Computed values

AM05 predicts that cubic CaTlO3 (Pm-3m, no. 221) has a density of states within about 0.2 eV of the Fermi level of 0.253 states/eV per atom.
r²SCAN gives tetragonal UFeGa5 (P4/mmm, no. 123) (remark: doubtful: the run may have ended in a false, metastable or unconverged electronic or spin state) a density of states within about 0.2 eV of the Fermi level of 0.790 states/eV per atom, a spin polarisation near the Fermi level of -35.87 % and a largest spin moment on one atom of 1.123 μB.
GGA-PBEsol predicts that W2Si3Ge (Amm2) (+2.4% uniaxial strain along [100]) has a density of states within about 0.2 eV of the Fermi level of 0.112 states/eV per atom, an energy relative to the unstrained cell of 10.46 meV/atom and a uniaxial stress, positive in tension of 9.923 GPa.
LDA predicts that cubic TmMg3 (Pm-3m, no. 221) has a density of states within about 0.2 eV of the Fermi level of 4.903 states/eV per atom, a mean Fermi velocity of 0.870 10⁵ m/s, a spin polarisation near the Fermi level of -84.71 % and a largest spin moment on one atom of 1.244 μB.
LDA gives hexagonal SrIn (P6_3/mmc, no. 194) (remark: doubtful) a density of states within about 0.2 eV of the Fermi level of 0.646 states/eV per atom.
GGA-PBEsol gives monoclinic MoAs2 (C2/m, no. 12) (+2% biaxial strain in (010), no Poisson relaxation) a density of states within about 0.2 eV of the Fermi level of 0.389 states/eV per atom, an energy relative to the unstrained cell of 15.61 meV/atom and a mean in-plane stress, positive in tension of 7.173 GPa.
GGA-PBEsol gives MoAu5 (Cmmm) (on the lattice of MoRh5) a density of states within about 0.2 eV of the Fermi level of 0.936 states/eV per atom, a spin polarisation near the Fermi level of 2.33 %, a shear modulus (Hill average) of 67.49 GPa, a Young's modulus (Hill average) of 193.7 GPa, a largest spin moment on one atom of 0.526 μB and a Poisson's ratio (Hill average) of 0.435.
r2SCAN-L gives orthorhombic NbIrCo2 (Amm2, no. 38) a density of states within about 0.2 eV of the Fermi level of 0.784 states/eV per atom.